[transition-state theory on HSE06-D3(BJ)//r²SCAN+rVV10] amorphous Al2O3 film surface with an areal OH density of 7.2/nm², reaction [C2H3O2]* + WF6 → F* + [C2H3O2]WF5* at a full inhibitor layer of acetic acid (bound by AcOH + OH* → C2H3O2* + H2O; 5.4 per nm²), less one molecule per cell,, cell footprint 1.11 nm², gas pressure set to 10 Pa (remark: not checked against measurements; one patch of a glass that a learned potential made; the reference layer relaxed to a lower form; the slab has a lower form; with estimated vibrations): log10[k(400 °C)/s⁻¹] for the adsorbed precursor state reacting = 4.9
[transition-state theory on optB88-vdW//r²SCAN+rVV10] amorphous SiO2 film surface with an areal OH density of 4.1/nm², reaction [C6H4N3]* + Hf(NMe2)4 → NMe2* + [C6H4N3]Hf(NMe2)3 (Hf(NMe2)4 = tetrakis(dimethylamido)hafnium) at a full inhibitor layer of benzotriazole (bound by benzotriazole + OH* → C6H4N3* + H2O; 2.1 per nm²), cell footprint 1.45 nm², gas pressure set to 10 Pa (remark: not checked against measurements; an unconfirmed saddle; one patch of a glass that a learned potential made; the slab has a lower form; with estimated vibrations): log10[k(250 °C)/s⁻¹] for the adsorbed precursor state reacting = 1.3
[transition-state theory on ωB97M-V//r²SCAN+rVV10] β-Si3N4(0001) with 6.0 OH and 6.0 NH per nm², carrying the product of O-H* + MoO2(acac)2 → O-MoO2(acac)* + Hacac, reaction MoO2(acac)* + H2 → MoHO(OH)(acac)*, cell footprint 1.50 nm², gas pressure set to 10 Pa (remark: not checked against measurements; the slab has a lower form; with estimated vibrations): log10[k(250 °C)/s⁻¹] for the adsorbed precursor state reacting = -6.0
[transition-state theory on optB88-vdW//r²SCAN+rVV10] W (110), bare, reaction Hf(MeCp)2Me(OMe) → Hf(MeCp)2(OMe)* + Me* (Hf(MeCp)2Me(OMe) = methoxo(methyl)bis(methylcyclopentadienyl)hafnium) at a full inhibitor layer of acetic acid (bound by AcOH → C2H3O2* + ½ H2; 7.4 per nm²), cell footprint 1.48 nm², gas pressure set to 10 Pa (remark: not checked against measurements; from a constrained structure, not a true saddle; its electronic state is in doubt; with estimated vibrations): log10[k(250 °C)/s⁻¹] for the adsorbed precursor state reacting = -56.8
[transition-state theory on rev-vdW-DF2//r²SCAN+rVV10] Ru (0001), bare, reaction Ru(PhEt)(Et-chd) → Ru(PhEt)* + Et-chd* (Ru(PhEt)(Et-chd) = (1-ethyl-1,4-cyclohexadiene)(ethylbenzene)ruthenium) at a full inhibitor layer of bis(dimethylamino)dimethylsilane (bound by SiMe2(NMe2)2 → SiC6H17N2* + ½ H2; 1.9 per nm²), cell footprint 1.57 nm², gas pressure set to 10 Pa (remark: not checked against measurements; a higher saddle may lie on the way; from a constrained structure, not a true saddle; the inhibitors move aside, over an unknown barrier; with estimated vibrations): log10[k(250 °C)/s⁻¹] for the adsorbed precursor state reacting = -17.4
[transition-state theory on rev-vdW-DF2//r²SCAN+rVV10] amorphous HfO2 film surface with an areal OH density of 6.7/nm², reaction [C5H13O2Si]* + Ru(EtCp)2 → EtCp* + [C5H13O2Si]Ru(EtCp)* (Ru(EtCp)2 = bis(ethylcyclopentadienyl)ruthenium) at a full inhibitor layer of trimethoxy(propyl)silane (bound by Si(nPr)(OMe)3 + H* → SiC5H13O2* + CH4O; 2.5 per nm²), cell footprint 1.19 nm², gas pressure set to 10 Pa (remark: not checked against measurements; from a constrained structure, not a true saddle; one patch of a glass that a learned potential made; with estimated vibrations): log10[k(250 °C)/s⁻¹] for the adsorbed precursor state reacting = -36.6
[transition-state theory on rev-vdW-DF2//r²SCAN+rVV10] amorphous TiO2 with 4.1 OH per nm², reaction [C6H5N]H* + Ru(EtCp)2 → [C6H5N]Ru(EtCp)* + EtCpH (Ru(EtCp)2 = bis(ethylcyclopentadienyl)ruthenium) at a full inhibitor layer of aniline (bound by aniline + OH* → C6H6N* + H2O; 2.7 per nm²), less one molecule per cell,, 1.46 nm² cell, gas at 10 Pa (remark: not checked against measurements; an unconfirmed saddle; one patch of a glass that a learned potential made; with estimated vibrations): log10[k(250 °C)/s⁻¹] for the adsorbed precursor state reacting = -7.0
[transition-state theory on rev-vdW-DF2//r²SCAN+rVV10] bare Cu(111), reaction Hf(NMe2)4 → Hf(NMe2)3* + NMe2* (Hf(NMe2)4 = tetrakis(dimethylamido)hafnium) at a full inhibitor layer of ethanethiol (bound by EtSH → C2H5S* + ½ H2; 6.1 per nm²), less one molecule per cell,, 1.48 nm² cell, gas at 10 Pa (remark: not checked against measurements; from a constrained structure, not a true saddle; with estimated vibrations): log10[k(250 °C)/s⁻¹] for the adsorbed precursor state reacting = -16.8
[transition-state theory on rev-vdW-DF2//r²SCAN+rVV10] bare TiN(100) slab, reaction [C5H9O2]* + Ru(tmm)(CO)3 → [C5H9O2]Ru(tmm)(CO)2* + CO (Ru(tmm)(CO)3 = tricarbonyl(trimethylenemethane)ruthenium) at a full inhibitor layer of pivalic acid (bound by tBuCOOH → C5H9O2* + ½ H2; 3.9 per nm²), cell footprint 1.78 nm², gas pressure set to 10 Pa (remark: not checked against measurements; from a constrained structure, not a true saddle; its electronic state is in doubt; the reference layer relaxed to a lower form; with estimated vibrations): log10[k(250 °C)/s⁻¹] for the adsorbed precursor state reacting = -77.3
[transition-state theory on optB88-vdW//r²SCAN+rVV10] Mo (110), bare, reaction Mo(CO)6 → Mo(CO)6* (between the inhibitors) at a full inhibitor layer of trimethylamine (bound by NMe3 → C3H8N* + ½ H2; 3.3 per nm²), cell footprint 1.54 nm², gas pressure set to 10 Pa (remark: not checked against measurements; from a constrained structure, not a true saddle; the top may be a constrained point on the way into the layer; with estimated vibrations): log10[k(250 °C)/s⁻¹] for the adsorbed precursor state reacting = 6.6